Simulation summary

Calculations on V9O22 (P21, no. 4) with r2SCAN+U yield a spin splitting between the valence band edges of 1.42 eV and an absolute difference between majority- and minority-spin CBM energies of 0.05 eV.
With r2SCAN, we obtain for Ba2GdPaO6 (Fm-3m, no. 225) a spin splitting between the valence band edges of 0.39 eV and an absolute difference between majority- and minority-spin CBM energies of 0.00 eV.
With r2SCAN, we obtain for Bi2Cu5B4O14 (P-1) a spin splitting between the valence band edges of 0.01 eV and an absolute difference between majority- and minority-spin CBM energies of 0.04 eV.
Calculations on NiPdV2O8 (P-3m1, no. 164) with r2SCAN+U yield a spin splitting between the valence band edges of 0.16 eV and an absolute difference between majority- and minority-spin CBM energies of 0.02 eV.